First-principles data

compound  case  theory  remark  result
MoO(OH)Cl2(ads) → MoOCl2(ads) + OH(ads) on Mo(110)  -  r2SCAN+rVV10//rev-vdW-DF2  this method puts whole depositions too far uphill  reaction energy (each species adsorbed separately) -0.21 eV
the reaction Ta(CH3)3Cl* + AlH3Cl* → TaH(CH3)3Cl* + AlH2Cl* on Al-terminated Al3Ta(110)  -  optB88-vdW//rev-vdW-DF2  this method puts whole depositions too far uphill  reaction energy (each species adsorbed separately) -0.12 eV
amorphous Al2O3 with 7.2 OH/nm²  reaction Mo(CO)6 → Mo(CO)5* + CO at a full inhibitor layer of aniline (bound by aniline + OH* → C6H6N* + H2O; 4.5 per nm²), less one molecule per cell,, 1.11 nm² supercell  optB88-vdW//r2SCAN+rVV10  not checked against measurements; one patch of a glass that a learned potential made; the slab has a lower form  reaction energy (from the separated reactants to the adsorbed products) 1.69 eV; reaction energy (from the separated reactants to the separated products) 1.89 eV
SiCl2F(ads) → SiCl2(ads) + F(ads) on Si-terminated RhSi(011) (MnP type, axes b < a < c)  -  r2SCAN+rVV10//rev-vdW-DF2  not checked against measurements  reaction energy (each species adsorbed separately) -0.49 eV
scission of CH2N* into CH2* and N* on γ-TiAl(110) terminated by Al  -  r2SCAN+rVV10//rev-vdW-DF2  not checked against measurements; the slab's lower magnetic state isn't used  reaction energy (each species adsorbed separately) -1.22 eV
reaction Rh(acac)* → Rh(CH3C(O)CHC(CH2)O)* + H* on Rh(111)  acac: acetylacetonate  RPBE//rev-vdW-DF2  this method puts whole depositions too far uphill  reaction energy (each species adsorbed separately) -0.15 eV
NH2/NH-terminated amorphous Si3N4 (4.3 NH2/nm², 4.3 NH/nm²)  reaction N-H* + MoCl5 → N-MoCl4* + HCl at a full inhibitor layer of 2,2,6,6-tetramethyl-3,5-heptanedione (enol) (bound by Hthd + NH2* → C11H19O2* + NH3; 1.7 per nm²), 1.16 nm² supercell  rev-vdW-DF2//r2SCAN+rVV10  not checked against measurements; its edge-sharing tetrahedra may be unusually reactive; one patch of a glass that a learned potential made; the by-product is still bonded; the slab has a lower form  reaction energy (from the separated reactants to an intermediate that still holds the by-product) 1.04 eV
reaction Ru(dmbd)* + O* → Ru(CH3C(CH2)C(CH2)CH2)* + OH* on Ru(10-15)  dmbd: 2,3-dimethylbutadiene  optB88-vdW//rev-vdW-DF2  this method puts whole depositions too far uphill  reaction energy (each species adsorbed separately) -0.19 eV
(111) surface of silicon with one Cl atop every top-layer Si atom  etch step (*Si)SiCl3 → *SiCl + SiCl2(g) (SiCl2 leaving; once the site has reacted with 2 HCl), 1.15 nm² surface cell  HSE06-D3(BJ)//r2SCAN+rVV10 with a ωB97M-V cluster correction  not checked against measurements; includes the strain of a crowded layer  reaction energy (to the adsorbed products, before desorption) -0.14 eV
BH2OH(ads) → BH2(ads) + OH(ads) on W(110)  -  r2SCAN+rVV10//rev-vdW-DF2  not checked against measurements  reaction energy (each species adsorbed separately) -0.33 eV
dissociation step *Al(CH3)3 → *Al(CH3)2 + *CH3 on the (111) facet of Al3Sc terminated by both Al and Sc  -  optB88-vdW//rev-vdW-DF2  this method puts whole depositions too far uphill  reaction energy (each species adsorbed separately) -0.30 eV
the reaction CHNH2* → CHNH* + H* on N/Ti-terminated TiN(100)  -  RPBE//rev-vdW-DF2  not checked against measurements  reaction energy (each species adsorbed separately) 0.05 eV
reaction Ir(Me-amd)(CO)2* → Ir(Me-amd)(CO)* + CO* on Si-terminated IrSi(011) (axes b < a < c)  Me-amd: N,N'-dimethylacetamidinate  RPBE//rev-vdW-DF2  this method puts whole depositions too far uphill  reaction energy (each species adsorbed separately) -0.46 eV
hydroxylated m-ZrO2(-111) with 4.5 bridging OH/nm²  reaction Ru(tmm)(CO)3 → RuC7H6O3* (in which its C bonds to the surface's O; Ru(tmm)(CO)3 = tricarbonyl(trimethylenemethane)ruthenium), 1.33 nm² supercell  r2SCAN+rVV10  not checked against measurements  reaction energy (from the separated reactants to the adsorbed products, with the surface annealed) -0.58 eV
amorphous phase of CaMgSi2O6  reaction Si-O + H2O → Si-OH + H-O of one molecule with one Si-O bond, one typical bond, r(Si–O) = 1.62 Å, CN(attacked Si) = 4 O, CN(leaving O) = 1 Si + 2 Ca, θ at O = 94°, 108° relative to the bond  PBE0-D3(BJ) on r2SCAN+rVV10 geometries  the same calculation in r2SCAN+rVV10 missed its lab check on reaction energies; a learned potential made the glass; other bonds change too; the search is unsure in glasses with a metal  reaction energy (from the free gas and the empty glass, negative if favourable) -0.24 eV
splitting of chemisorbed MoO2Br2 into adsorbed MoOBr2 and an oxygen adatom on Si-terminated MoSi2(112) with the tetragonal structure  -  rev-vdW-DF2  this method puts whole depositions too far uphill  reaction energy (each species adsorbed separately) -0.57 eV
SiH3SiH2* dissociation to SiH3* and SiH2* on the silicon-terminated (021) surface of C49-phase TiSi2 (a < c < b setting)  -  r2SCAN+rVV10//rev-vdW-DF2  not checked against measurements  reaction energy (each species adsorbed separately) -0.65 eV
Au(111) with 0.9 Br per nm² on its terrace  etch step *AuBr + *Br → AuBr2(g) (the Au is an adatom, and takes Br from the terrace), 1.16 nm² cell  RPBE//r2SCAN+rVV10  not checked against measurements; the open-shell product is less sure  reaction energy (to the separated products) 0.64 eV; desorption energy of the gaseous product 1.22 eV
AlH3* + NiCl2* -> AlH3Cl* + NiCl* on Al/Ni-terminated NiAl (110)  -  optB88-vdW//rev-vdW-DF2  this method puts whole depositions too far uphill  reaction energy (each species adsorbed separately) -0.40 eV
the reaction CH3N(CH2)CH3* → CH3N(CH2)CH2* + H* on Ni(111)  -  r2SCAN+rVV10//rev-vdW-DF2  not checked against measurements  reaction energy (each species adsorbed separately) 0.03 eV
wurtzite-type CoO(0001) surface with a bridging OH coverage of 5.7 nm⁻² (model of the native oxide of Co)  reaction O-H* + Mo(NMe2)4 → O-Mo(NMe2)3* + HNMe2 (Mo(NMe2)4 = tetrakis(dimethylamido)molybdenum), 1.40 nm² supercell  HSE06-D3(BJ)//r2SCAN+rVV10  not checked against measurements  reaction energy (from the separated reactants to the adsorbed products) -2.02 eV; reaction energy (from the separated reactants to the separated products) -1.36 eV; desorption energy of the gaseous product 0.66 eV
amorphous HfO2 with 6.7 OH/nm²  reaction O-H* + GaMe3 → O-GaMe2* + CH4 (GaMe3 = trimethylgallium), 1.19 nm² supercell  HSE06-D3(BJ)//r2SCAN+rVV10  not checked against measurements; one patch of a glass that a learned potential made  reaction energy (from the separated reactants to the adsorbed products) -2.46 eV; reaction energy (from the separated reactants to the separated products) -2.19 eV; desorption energy of the gaseous product 0.27 eV
amorphous Ta2O5 with 4.7 OH/nm²  reaction O-H* + Hf(OiPr)4 → O-Hf(OiPr)3* + iPrOH (Hf(OiPr)4 = tetraisopropoxohafnium), 1.27 nm² supercell  r2SCAN+rVV10  not checked against measurements; one patch of a glass that a learned potential made; the path is probably at a poor site; the slab has a lower form  reaction energy (from the separated reactants to the adsorbed products) -2.16 eV; reaction energy (from the separated reactants to the separated products) -1.54 eV; reaction energy (from the separated reactants to the separated products, with the surface annealed) -2.29 eV; desorption energy of the gaseous product 0.62 eV
amorphous SiO2 with 4.1 OH/nm²  reaction [C6H4N3]* + Mo(CO)6 → [C6H4N3]Mo(CO)5* + CO at a full inhibitor layer of benzotriazole (bound by benzotriazole + OH* → C6H4N3* + H2O; 2.1 per nm²), 1.45 nm² supercell  rev-vdW-DF2//r2SCAN+rVV10  not checked against measurements; one patch of a glass that a learned potential made; the slab has a lower form  reaction energy (from the separated reactants to the adsorbed products) 0.14 eV; reaction energy (from the separated reactants to the separated products) 0.30 eV
loss of one H atom from adsorbed Ir(C2H5)F5 to the Al/Ir-terminated IrAl(110) surface, leaving Ir(C2H4)F5* and H*  -  r2SCAN+rVV10//rev-vdW-DF2  this method puts whole depositions too far uphill  reaction energy (each species adsorbed separately) -0.61 eV
*RuCl2 → *RuCl + *Cl on RuAl(100) (Al-terminated)  -  optB88-vdW//rev-vdW-DF2  this method puts whole depositions too far uphill  reaction energy (each species adsorbed separately) -0.60 eV
reaction SiI2CH2CHCH2* → CH2CHCH2* + SiI2* on Si-terminated PtSi(011) (axes b < a < c)  -  rev-vdW-DF2  not checked against measurements  reaction energy (each species adsorbed separately) 0.37 eV
transfer of one hydrogen atom from adsorbed Mo(NH)(PF3) to the Mo/N-terminated β-Mo2N(001) surface to leave adsorbed MoN(PF3)  -  rev-vdW-DF2  this method puts whole depositions too far uphill  reaction energy (each species adsorbed separately) 0.24 eV
CH3CCHC(CH3)O* → CH3CCHCCH3* + O* on the Al-terminated θ-CuAl2(001) surface  -  optB88-vdW//rev-vdW-DF2  not checked against measurements  reaction energy (each species adsorbed separately) -1.40 eV
amorphous MoO3 with an OH density of 4.1 nm⁻², as a model of native Mo oxide  reaction O-H* + Hf(NMe2)4 → O-Hf(NMe2)3* + HNMe2 (Hf(NMe2)4 = tetrakis(dimethylamido)hafnium) at a full inhibitor layer of aniline (bound by aniline + OH* → C6H6N* + H2O; 2.7 per nm²), 1.46 nm² supercell  optB88-vdW//r2SCAN+rVV10  not checked against measurements; a structure isn't fully relaxed; one patch of a glass that a learned potential made  reaction energy (from the separated reactants to the separated products) -2.12 eV
hydrogenated a-SiC containing 42 atom % H (Si40C44H60 supercell)  reaction Si-Si + H2 → Si-H + H-Si of one molecule with one Si-Si bond, lowest-lying among such bonds considered  PBE0-D3(BJ) on r2SCAN+rVV10 geometries  the same calculation in r2SCAN+rVV10 missed its lab check on reaction energies; the glass is a bond-switching model  reaction energy (from the free gas and the empty glass, negative if favourable) -0.82 eV
Si0.5Ge0.5(100)-(2×1), with one F on each dimer atom  etch step (*Ge)2GeF2 + H(g) → (*Ge)GeHF2 + *Ge• (H• breaking the Ge-Ge back bond; once the site has reacted with 1 F2), 1.22 nm² cell  r2SCAN+rVV10  not checked against measurements; its electronic state is in doubt; one random arrangement of the alloy  reaction energy (from the separated reactants to the product) -1.40 eV